First-principles data

amorphous 77.3TiO$_2$–14.7Nb$_2$O$_5$–8La$_2$O$_3$ (mol%); r2SCAN+rVV10 (remark: a learned potential made the glass); c$_v$ (harmonic, 100 K) 0.214 J/(g K); c$_v$ (harmonic, 150 K) 0.333 J/(g K); c$_v$ (harmonic, 200 K) 0.425 J/(g K); c$_v$ (harmonic, 250 K) 0.495 J/(g K); c$_v$ (harmonic, 300 K) 0.546 J/(g K); c$_v$ (harmonic, 400 K) 0.613 J/(g K)